First-principles data

uncovered (110) face of molybdenum, surface Mo atom (bonded to 10 Mo, and to Mo of the adsorbate; level with the adsorbate-free surface's top heavy atom) beside intact adsorbed Mo(NMe2)4, adsorbed at an areal density of 0.89/nm² / r2SCAN on r2SCAN+rVV10 geometries (remark: partly dissociated, with a bond stretched by over 18%) / Bader charge of Mo (ground state): 0.03 e / Bader charge of Mo (with the core hole, counting its charge): -0.44 e